{"compound": "orthorhombic Ga5 La2 Ru3", "space_group": "Ibam, no. 72", "method": "r2SCAN", "average volume of lanthanum atoms by Bader partitioning [Å^3]": 21.1, "average volume of ruthenium atoms by Bader partitioning [Å^3]": 21.0, "average volume of gallium atoms by Bader partitioning [Å^3]": 16.8}